formula & system & functional & remark & vacuum level difference between the polar faces (positive minus negative) [eV] \\
\hline
isolated slab with 5 metal-atom layers built from bulk ferroelectric Pca21 Hf$_{0.5}$Zr$_{0.5}$O$_{2}$ in the (111) orientation & polar along c, Hf and Zr ordered in alternate layers, positive face with 1 adsorbed H$_{2}$O minus 1 H⁺, negative face with 1 adsorbed H$_{2}$O plus 1 H⁺, all per 45 Å² & r²SCAN on r²SCAN+rVV10 geometries & not checked against measurements; sensitive to the arrangement of H & 0.67 \\
a free-standing (001) film of 6 cation layers cut from polar orthorhombic (Pca21) HfO2 & polar axis c, at +1.5% biaxial strain, with 1 × (OH⁻ added on the positive face and H⁺ added on the negative face) per 27 Å² cell & PBEsol on r²SCAN+rVV10 geometries & not checked against measurements; sensitive to the arrangement of H & 0.30 \\